First-principles data

crystal, space group, method, total magnetic moment per atom [μB/atom]
tetragonal Ti5B2Se, I4/mcm, DFT (r2SCAN), 0.00
rhombohedral ZrPu3Rb4S8, R-3m, r2SCAN+rVV10, 1.00
orthorhombic IrCuNa2F7, Imma, DFT (r2SCAN), 0.00
triclinic C8H10CuN4O6, P-1, r2SCAN+rVV10, 0.03
tetragonal Pt9RuMn2, P4/mmm, DFT (r2SCAN), 1.14
orthorhombic MnSe (manganese monoselenide), Amm2, DFT (r2SCAN), 0.00
FeCo2RhN, P4/mmm, DFT (r2SCAN), 1.50
cubic Zn3Fe, Pm-3m, DFT (r2SCAN), 0.56
cubic Mn4Be3Si3O12Te, P-43n, r2SCAN+U, 0.00
trigonal Bi2Ag5O6, P-31m, DFT (r2SCAN), 0.03
tetragonal Mg2ScLa9, P4/mmm, DFT (r2SCAN), 0.00
GeVSe4, P2/m, r2SCAN+rVV10, 0.00
trigonal AgBa6P, P-31c, DFT (r2SCAN), 0.00
hexagonal SnFe3Ta2, P6_3/mmc, DFT (r2SCAN), 0.00
Na2TaCl6, P21/c, r2SCAN+rVV10, 0.11
monoclinic Co4Zr5, C2/m, DFT (r2SCAN), 0.00